When the reaction Ru(cymene)(chd) → C16H21Ru* + H* (by C-H scission; Ru(cymene)(chd) = (1,3-cyclohexadiene)(p-cymene)ruthenium) at a full inhibitor layer of acetic acid (bound by AcOH → C2H3O2* + ½ H2; 7.6 per nm²), less one molecule per cell, on bare Ru(0001) (1.57 nm² cell) is calculated with rev-vdW-DF2//r2SCAN+rVV10 (remark: not checked against measurements), the transition-state energy (relative to the separated reactants) is 1.40 eV, the activation barrier (from the adsorbed state) is 1.88 eV, the shift of the transition-state energy by the inhibitor (inhibited less uninhibited surface, each at its best site) is 3.23 eV and the reaction energy (from the separated reactants to the adsorbed products) is 0.96 eV. We ran r2SCAN on r2SCAN+rVV10 geometries on the reaction Si-N + CH3OH → Si-OCH3 + H-N of one molecule with one Si-N bond in amorphous Si36N22C28H54 (SiCN:H, [H] = 39 at.%) (one representative 1.77 Å bond, attacked Si coordinated by 1 N and 3 C, leaving N by 3 Si at 113° and 119° to that bond) (remark: barely checked against measurements; the glass is a bond-switching model; probably about 0.2 eV too low, to judge by coupled cluster on molecules) and found that its transition-state energy (relative to the free gas and the empty glass) is 1.98 eV and its activation barrier (from the molecule's lowest state beside the bond) is 2.05 eV. When the reaction O-H* + Hf(NMe2)4 → O-Hf(NMe2)3* + HNMe2 (Hf(NMe2)4 = tetrakis(dimethylamido)hafnium) at a full inhibitor layer of trimethoxy(propyl)silane (bound by Si(nPr)(OMe)3 + H* → SiC5H13O2* + CH4O; 2.0 per nm²), less one molecule per cell, on amorphous WO3 with 4.1 × 10¹⁴ OH/cm² (model of W native oxide) (lateral cell area: 1.46 nm²) is calculated with rev-vdW-DF2//r2SCAN+rVV10 (remark: not checked against measurements; from a constrained structure, not a true saddle; one patch of a glass that a learned potential made), the transition-state energy (relative to the separated reactants) is -0.42 eV, the activation barrier (from the adsorbed state) is 0.59 eV and the shift of the transition-state energy by the inhibitor (inhibited less uninhibited surface, each at its best site) is 0.68 eV. When the reaction C2H3O2* + H2O → AcOH + OH* at a full inhibitor layer of acetic acid (bound by AcOH + OH* → C2H3O2* + H2O; 3.9 per nm²) on amorphous Ta2O5 surface bearing 4.7 OH groups per nm² (lateral cell area: 1.27 nm²) is calculated with optB88-vdW//r2SCAN+rVV10 (remark: r2SCAN+rVV10 missed its lab check on layers' densities and losses; one patch of a glass that a learned potential made; the reference surface relaxed to a lower form; the slab has a lower form), the transition-state energy (relative to the separated reactants) is -0.91 eV, the reaction energy (from the separated reactants to the adsorbed products) is -0.92 eV, the reaction energy (from the separated reactants to the separated products) is 0.54 eV and the desorption energy of the gaseous product is 1.46 eV.